Q: What does HSE06 on r2SCAN+rVV10 geometries give for a t-ZrO<sub>2</sub> (110) slab in vacuum (P42/nmc, 6 cation layers) (indexed on a 3.6 × 3.6 × 5.2 Å cell, with 1 HCl taken up on each face per 26 Å² cell) (remark: not checked against measurements; the bare film is only metastable; it may have no barrier to the lower form; only metastable)?
A: The adsorption energy per HCl relative to the bare film (negative if favorable) is -1.613 eV.

Q: What does LDA on r2SCAN+rVV10 geometries give for a t-Hf<sub>0.5</sub>Zr<sub>0.5</sub>O<sub>2</sub> (101) slab in vacuum (P42/nmc, 5 cation layers) (indexed on a 3.6 × 3.6 × 5.2 Å cell, Hf and Zr in alternate planes, with 2 × (O replaced by 2 F) on each face per 45 Å² cell) (remark: not checked against measurements; the bare film is only metastable)?
A: The substitution energy per O replaced with 2 F, relative to the clean slab, with HF as reactant and H<sub>2</sub>O as by-product (negative if exothermic) is -2.204 eV.

Task: estimate the one-shot HSE06 on r2SCAN+rVV10 orbitals and geometries result for a slab model of the orthorhombic Pca21 HfO<sub>2</sub> (001) surface (free-standing, 6 cation layers) (polar axis c, 1×2 cell, with 1 × (F⁻ added on the positive face and O replaced by F on the negative face) per 52 Å² cell) (remark: not checked against measurements; includes the effect of the field from its faces' net charge; rough, as the bare film leaves this phase).
Answer: surface charge-pair formation energy E<sub>f</sub> with respect to the clean film (per pair, HF in, H<sub>2</sub>O out, favorable if negative) 0.091 eV